TaCu3Al (Cmcm) was studied in PBEsol, where its elastic Debye temperature θ_D equals 340.1 K. MgCdZnHgS4 (Pmm2) (on the lattice of MgCdZnHgSe4) was studied in PBEsol, where its incompressibility equals 32 GPa.